Computed values

near-interface oxygen interstitial in SiO2/Si(001) model 2, 5.7 Å into the amorphous SiO2 from interface 2, bonded to 1 O + 1 Si at charge 0, bonded to 2 Si at charge -2 | r²SCAN (remark: one site in one model; a metastable level in HSE06; the same calculation in HSE06 missed its lab check) | Fermi energy relative to the Si VBM at which charge states 0 and -1 are equally stable 0.46 eV | Fermi energy relative to the Si VBM at which charge states -1 and -2 are equally stable 0.08 eV
Si dangling bond (backed by two Si and one O) with added O near the interface of HfO2/SiO2 on Si(001), 0.6 Å into the Si from interface 1, the upper (001) face of Si against SiO2 | HSE (remark: one site in one model; one charge is only metastable; a lower structure may be missing; the passivant also bonds to other atoms; this method missed its lab check) | Fermi energy relative to the Si VBM at which charge states 0 and -1 are equally stable -0.14 eV